DFT results

compound  symmetry  system  functional  remark  result
Ru2VSi  P4/mmm, tetragonal  point defect Ta(V), 1 in 8  DFT-r2SCAN  doubtful  net spin magnetisation per cell 7.712 μ_B
SnS2  R-3m, rhombohedral  point defect Cr(Sn) (site 1 of 2), 1 in 12  LDA+U  doubtful: the moment doesn't fit the electron count, so bands are partly filled on this k-mesh  net spin magnetisation per cell 2.366 μ_B; max. atomic spin moment ms 3.128 μ_B
Ge2ZrTiO6  R3m, rhombohedral  point defect Li(Ge) (site 2 of 2), 1 in 6  DFT-PBEsol  doubtful  net spin magnetisation per cell 0.125 μ_B; max. atomic spin moment ms 0.030 μ_B
U3BaK4O12  Im-3m, cubic  point defect F(O) (next to 2 U), 1 in 24  DFT-PBEsol  -  net spin magnetisation per cell 1 μ_B; max. atomic spin moment ms 0.191 μ_B
Ni2LiIO6  R3, rhombohedral  neutral point defect Ni(I), 40-atom cell  SCAN+rVV10  -  net spin magnetisation per cell 3.001 μ_B; max. atomic spin moment ms 1.669 μ_B
Ir3In7  Im-3m  neutral Ir-on-In antisite (7-fold site), 40-atom cell  r2SCAN+rVV10  doubtful: the moment doesn't fit the electron count, so bands are partly filled on this k-mesh  net spin magnetisation per cell 1.25 μ_B; max. atomic spin moment ms 0.501 μ_B
Fe2CaBa3O9  P-3m1, trigonal  point defect Al(Fe), 1 in 4  DFT-PBEsol  doubtful: the moment doesn't fit the electron count, so bands are partly filled on this k-mesh  net spin magnetisation per cell 2.502 μ_B; max. atomic spin moment ms 2.160 μ_B
Co4Fe  P-3m1, trigonal  point defect Ru(Fe), 16.7% Ru  DFT-r2SCAN  doubtful: the k-mesh, or the interpolation on it, may be too coarse  net spin magnetisation per cell 56.89 μ_B
Zn4Mg3O7  Imm2, orthorhombic  neutral point defect V(Zn) (site 2 of 2), 28-atom cell  DFT-r2SCAN  -  net spin magnetisation per cell 2 μ_B; max. atomic spin moment ms 0.413 μ_B
Si6C5Ge  C222, orthorhombic  neutral point defect V(Si) (4-fold site), 48-atom cell  DFT-r2SCAN  -  net spin magnetisation per cell 2 μ_B; max. atomic spin moment ms 0.388 μ_B
MoWSSe3  P-6m2, hexagonal  point defect Sb(Mo), 1 in 6  rVV10  doubtful  net spin magnetisation per cell 0.360 μ_B; max. atomic spin moment ms 0.138 μ_B
Ti2PbCaO6  Amm2, orthorhombic  neutral point defect Ti(Ca), 40-atom cell  DFT-PBEsol  doubtful: the moment doesn't fit the electron count, so bands are partly filled on this k-mesh  net spin magnetisation per cell 1.333 μ_B; max. atomic spin moment ms 0.729 μ_B
In2PAs  P3m1, trigonal  neutral point defect V(As), 36-atom cell  DFT-PBEsol  doubtful  net spin magnetisation per cell 0.213 μ_B; max. atomic spin moment ms 0.011 μ_B
In8Te2Se3S3  -  neutral point defect In(Se) (site 2 of 3) in a sheet, 32-atom cell  vdW-DF2  doubtful  net spin magnetisation per cell 0.280 μ_B; max. atomic spin moment ms 0.043 μ_B
Sr2H2BrI  P4mm  Te substituting for Br, 1 in 4  DFT-r2SCAN  -  net spin magnetisation per cell 1 μ_B; max. atomic spin moment ms 0.591 μ_B
Bi3SbSe3Te3  Cm  neutral F interstitial, 30-atom cell  DFT (LDA)  doubtful  net spin magnetisation per cell 0.000 μ_B; max. atomic spin moment ms 0.000 μ_B
Fe3Pd13  Amm2  Cu substituting for Pd (site 3 of 7), 1 in 26  DFT-HSE06  doubtful  net spin magnetisation per cell 27.85 μ_B
VInBaF6  P3m1, trigonal  neutral point defect Ba(i), 27-atom cell  DFT-r2SCAN  -  net spin magnetisation per cell 8 μ_B; max. atomic spin moment ms 2.170 μ_B
FeLa2LiO6  R-3, rhombohedral  point defect Pd(Fe), 1 in 4  r2SCAN+rVV10  not the ground state  net spin magnetisation per cell 10 μ_B; max. atomic spin moment ms 2.438 μ_B
GaS  R-3m, rhombohedral  point defect Ti(Ga), 25% Ti  rVV10  doubtful: the moment doesn't fit the electron count, so bands are partly filled on this k-mesh  net spin magnetisation per cell 0.549 μ_B; max. atomic spin moment ms 0.340 μ_B
Al7InP5As3  Cm, monoclinic  neutral point defect V(As) (site 2 of 3), 32-atom cell  optPBE-vdW  doubtful: the moment doesn't fit the electron count, so bands are partly filled on this k-mesh  net spin magnetisation per cell 0.889 μ_B; max. atomic spin moment ms 0.058 μ_B
LiNbO3-type TaLiO3  -  point defect Co(Li), 1 in 8  DFT-r2SCAN  -  net spin magnetisation per cell 2 μ_B; max. atomic spin moment ms 2.012 μ_B
beta-InSe  -  point defect Cd(In), 1 in 16  PBEsol+D3(BJ)  doubtful: the moment doesn't fit the electron count, so bands are partly filled on this k-mesh  net spin magnetisation per cell 0.553 μ_B; max. atomic spin moment ms 0.068 μ_B
double perovskite TaAlSr2O6  -  point defect Pb(Ta), 1 in 4  DFT-PBEsol  doubtful  net spin magnetisation per cell 0.232 μ_B; max. atomic spin moment ms 0.020 μ_B